Computed values

Task: estimate the r²SCAN+rVV10 result for the etch step *Zr + *OH + HF(g) + NH3(g) → *Zr-F + H2O(g) + NH3(g) (HF turning OH into H2O, with NH3 as the proton's relay) on hydroxylated monoclinic ZrO2(-111) surface bearing 4.5 bridging OH/nm² (1.33 nm² surface cell) (remark: not checked against measurements; no saddle was found; the barrier from the intact adsorbed state is unknown).
Answer: activation energy from the initial state 0.00 eV and overall activation barrier including product desorption (maximum energy increase from any state to a subsequent one) 1.88 eV

Q: What does HSE06 (relaxed in HSE06) give for amorphous indium gallium zinc oxide (In:Ga:Zn = 2:3:1 in atomic ratio) with interstitial oxygen (site with a peroxide configuration at q = 0, O–Ga and O–In bonds of 1.94 and 2.12 Å on one O and 2.00 and 2.61 Å on the other, respectively) (remark: a learned potential made the glass; not checked against measurements, and a related check on crystals missed; one site in one model; includes a lasting rearrangement of the glass)?
A: The (−1/0) CTL below the CBM is 1.28 eV, the (−2/−1) CTL below the CBM is 1.73 eV, the (−2/0) CTL above the VBM is 1.13 eV, the (−1/0) CTL above the VBM is 1.35 eV and the (−2/−1) CTL above the VBM is 0.91 eV.

Task: estimate the LAK + Boltzmann transport with a constant mean free path result for Mo5Ge3 in I4/mcm (r2SCAN structure) (remark: the same calculation in r2SCAN missed its lab check).
Answer: low-field Hall coefficient R_0 for H ∥ a at T = 295 K -5.36 ×10⁻¹⁰ m³/C, ordinary weak-field Hall coefficient at 295 K with the field along the c axis (negative for electron-like carriers) 0.638 ×10⁻¹⁰ m³/C and orientation-averaged normal Hall coefficient at 295 K (low field, negative for n-type conduction) -3.36 ×10⁻¹⁰ m³/C

Task: estimate the r²SCAN+rVV10 result for MoOCl4 adsorbed on a full inhibitor layer of pyridine (bound by pyridine → C5H4N* + ½ H2; 4.7 per nm²) on bare W(110) (1.48 nm² cell) (remark: not checked against measurements; the adsorbed precursor is ionized, so this holds only at about one per cell).
Answer: molecular adsorption energy (negative if bound) -2.57 eV

Task: estimate the PBEsol result for Hf-substituted AlN in the zinc blende structure, 6.25% of cation sites, charge-balanced by empty cation sites (2.08% of cation sites) (stress-free, Al44Hf3N48 SQS supercell, one configuration) (remark: not checked against measurements).
Answer: lattice constant a 4.414 angstrom

Task: estimate the LAK on r²SCAN geometries result for an O atom (bonded to 1 In, 1 Ga and 2 Zn; 3.55 Å from the defect) at an O vacancy holding one H (charge +1; as H on metal; the missing O was bonded to 1 In and 3 Ga; nearest metals Ga at 2.0 Å, Ga at 2.3 Å, Ga at 2.4 Å, In at 2.5 Å and Ga at 3.7 Å) in amorphous InGaZnO4 (remark: such values missed their lab check; a learned potential made the glass).
Answer: oxygen-17 quadrupolar coupling C_Q 3.42 MHz

Q: What does optB88-vdW//rev-vdW-DF2 give for the reaction SiH4* → SiH3* + H* on Ni-terminated δ-Ni2Si(100) (axes b < a < c) (remark: the same calculation in rev-vdW-DF2 missed its lab check)?
A: The activation energy from the adsorbed reactant is 0.09 eV and the E_TS relative to the gas-phase reactant is -1.46 eV.

Task: estimate the PBE0-D3(BJ) result for gaseous Te(SMe)2.
Answer: dipole moment 0.49 D, HOMO energy level -6.42 eV, calculated HOMO–LUMO gap 5.07 eV, vibrational zero-point energy 205.0 kJ mol⁻¹, S⦵(298 K) 393 J/(mol K) and harmonic vibrational frequency of the most intense IR band 3058 1/cm